Calculated properties

According to DFT-PBEsol, tetragonal strontium tungstate ((001)-plane biaxial strain: -4.5%) (remark: doubtful) has a m_e* of 3.27 m₀.
According to DFT-r2SCAN, AlScN₂ (Cm) (uniaxial strain ε = +1.5% along [001]) has a m_e* of 1.18 m₀.
At the PW91 level, CdHgZn2Te4 (Cm) shows a m_e* of 0.04 m₀.
At the DFT-PBEsol level, HfMoO5 (Pm) (-1.5% biaxial strain in the (001) plane) (remark: doubtful) shows a m_e* of 0.64 m₀.